Computed values

Q: What does r2SCAN ΔSCF on r2SCAN+rVV10 geometries give for a surface Ir atom (bonded to 9 Ir, and to C of the adsorbate; 1.1 Å below the adsorbate-free surface's top heavy atom) beside intact adsorbed dicobalt hexacarbonyl tert-butylacetylene on Ir(111), with a quarter layer of O in fcc hollows (2×2) (coverage 0.98 per nm²) (remark: its lab check passed, but had no case like this; at best metastable, as a reacted form is lower)?
A: The BE(Ir 4f7/2) relative to the Fermi edge with single-line experimental calibration is 60.56 eV, the ΔBE(Ir 4f7/2) vs. the substrate peak is -0.25 eV, the initial-state part of BE(Ir 4f7/2) − BE(substrate Ir 4f7/2) is -0.40 eV and the Ir 4f7/2 XPS shift due to final-state effects, measured from the substrate's own peak is 0.15 eV.